1. Pt6ZnIn in P4/mmm: DFT-r2SCAN quadrupole coupling size (In) 18.6 MHz, highest NQR line (In) 3.10 MHz
2. monoclinic Mg$_{8}$CuZn$_{2}$ in C2/m: DFT-r2SCAN quadrupole coupling size (Zn) 4.75 MHz, highest NQR line (Zn) 1.28 MHz
3. tetragonal Cs$_{2}$CoF$_{4}$ in I4/mmm: r2SCAN+U quadrupole coupling size (Co) 90.6 MHz, highest NQR line (Co) 19.1 MHz
4. RhPd2Zn3Ga3 in P-62m: DFT-r2SCAN quadrupole coupling size (Ga) 29.3 MHz, highest NQR line (Ga) 15.0 MHz